First-principles data

HSE06 run on GaSBr, 2D slab finished: VBM depth below vacuum = 6.85 eV
r²SCAN run on GeBiSbTe₄, 2D slab, +3% uniaxial strain along a shortest lattice vector, other dimensions held (remark: doubtful) finished: VBM depth below vacuum = 5.31 eV
r²SCAN run on GeSb2Te4, sheet, on the lattice of SnSb2Te4 finished: VBM depth below vacuum = 5.14 eV
r²SCAN run on Zr2S3Se, sheet finished: VBM depth below vacuum = 6.35 eV